Simulation summary

NbCO4 in P2_1/c; r2SCAN+rVV10; formation energy -2.14 eV/atom
ThCr2Si2-type Pd2BaAs2 (103); r²SCAN; surface energy 0.50 J/m2
CuGaAs2Se2 in Cm; HSE; calculated band gap 0.97 eV
NbSbS3 in Pnma; HSE; calculated band gap 0.00 eV
AgPd3Se in Pa-3; r²SCAN; magnetic moment 0.00 μB/atom
Os5Re4B in P-6m2; DFT-LDA; magnetic moment 0.00 μB/atom
AlGeSe in P6_3mc; r2SCAN+rVV10; density 4.09 g/cm³; energy above competing phases 12 meV/atom; cohesive energy 4.08 eV/atom
Cr3ZnB in Cmcm; r²SCAN; largest atomic moment 2.77 μB; magnetisation 0.00 T; size of the spin polarisation at Fermi level 0.00 %
IrS2 in Pnma; r2SCAN+rVV10; density 8.52 g/cm³; cohesive energy 5.11 eV/atom [expt.: density = 8.43 g/cm³ (298 K), cohesive energy = 4.77 eV per atom]
Sc2Ag3Ge3 in Pmmn; r²SCAN; formation energy -0.40 eV/atom
Mo3N20 in I4_1/amd; r²SCAN; formation energy 0.04 eV/atom
In2B in C2; GGA-PBEsol; density 6.86 g/cm³; states at Fermi level 0.31 per eV per atom
Cu2Ti2O5 in Cm; r²SCAN; calculated band gap 1.39 eV
CoFeMn2 in P4mm; r²SCAN; magnetic moment 0.69 μB/atom
W4HfC5 in R-3m; r²SCAN; formation energy -0.14 eV/atom
rock salt cadmium(II) oxide; r²SCAN; calculated band gap 0.10 eV [expt.: optical gap = 2.2 eV]
TaAuO4 in P2/c; r²SCAN; magnetic moment 0.00 μB/atom
Ir8Co8Sc6Si7 in Fm-3m; r²SCAN (remark: the magnetic order is undecided); magnetic moment 0.23 μB/atom
Cr2SiOSe4 in C2/m; r2SCAN+rVV10; magnetic moment 0.00 μB/atom
half-Heusler NiTiGe (110), ISPIN = 1; r²SCAN; surface energy 2.40 J/m2
Al5BiP4 in Amm2; r2SCAN+rVV10; density 3.67 g/cm³; energy above competing phases 47 meV/atom; cohesive energy 4.08 eV/atom; states at Fermi level 0.10 per eV per atom
LiCoN in Pnma; r²SCAN; density 4.39 g/cm³; energy above competing phases 14 meV/atom; cohesive energy 3.95 eV/atom
YTaN in P4/nmm; r²SCAN; density 9.91 g/cm³; energy above competing phases 27 meV/atom; cohesive energy 6.90 eV/atom; states at Fermi level 0.51 per eV per atom
CrVH4 in P4/mmm; r²SCAN; density 4.62 g/cm³; energy above competing phases -18 meV/atom; cohesive energy 3.08 eV/atom; states at Fermi level 0.23 per eV per atom